DFT results

Q: What does rev-vdW-DF2 give for Mo1 Se1 Te3 V1 (P3m1, trigonal) (remark: doubtful: the average over energy may be far from the value at the Fermi level itself, and can even change the other way)?
A: The mean density of states in a window of roughly ±0.4 eV centred on EF is 0.467 states/eV per atom.

Task: estimate the DFT-PBEsol result for Ni1 Pd2 Sb4 (Cm, monoclinic).
Answer: mean interatomic distance between nickel and its 8 nearest neighbouring atoms 2.726 Å and mean interatomic distance between palladium and its 8 nearest neighbouring atoms 2.779 Å

Q: What does r2SCAN+D3(BJ) give for the (11-20) Ca1 Ge1 Si1 surface (R3m, rhombohedral) (film thickness 11.7 Å) (remark: doubtful: it includes the strain energy of another functional's geometry)?
A: The surface energy γ is 1.17 J m-2.

Q: What does SevenNet-l3i5 (machine-learned potential) give for As1 Ga2 In1 Sb2 (P3m1, trigonal)?
A: The V/N is 29.9 Å³ per atom.